DFT results

* reaction intermediate for cleavage of the Ga–N bond in Ga(OH)2(H2O)-NHGa(OH)2(H2O) (GaN cluster model) by H2SO4 in aqueous solution, 3 further explicit waters, etchant at 1 mol/L, its parts already together, a path on which the metal first binds the new group; at this point: with the bond whole and a new group other than water on the metal: ωB97M-V/SMD//B3LYP-D4 Wiberg bond order between the central Ga and the leaving N 0.53, intrinsic atomic orbital partial charge on the central gallium atom 1.33 e, IAO partial charge of the leaving nitrogen atom -0.95 e